Computed values

| Formula | Space group | Theory | Cell volume per atom [A^3/atom] |
|---|---|---|---|
| CoRh$_{2}$Se$_{4}$ | C2/m, No. 12 | r2SCAN+rVV10 | 18.3 |
| Lu4Sn3O12 | P-1 | r2SCAN | 12.6 |
| Na3Cr4O12 | R3 | r2SCAN+U | 13.5 |
| tetragonal BaLi2Se4Sn | I-42m, tetragonal | r2SCAN | 27.3 |
| Pd6PbBi | P4/mmm | r2SCAN | 17.1 |
| Ti2NbCu | P4/mmm | r2SCAN+rVV10 | 15.7 |
| HoMgIn | P-62m, No. 189 | r2SCAN | 24.9 |
| NaNbN2 | R-3m | r2SCAN | 11.9 |